BaSmCuS₃ [Cmcm] by HSE06 (remark: 4f levels left out) => theoretical smallest direct gap 2.23 eV
Rb2LiScBr6 [Fm-3m] by r2SCAN => mass density 3.78 g/cm^3, E_compound − E_competing phases 4 meV per atom, E_coh per atom 3.47 eV/atom
VF4 [P21/c] by r2SCAN+rVV10 => theoretical bandgap energy 1.5 eV
Sr₈LaRh [R-3m] by PBE => mass density 3.10 g/cm^3, E_compound − E_competing phases 46 meV per atom, E_coh per atom 2.38 eV/atom, DOS(EF) 1.39 per eV per atom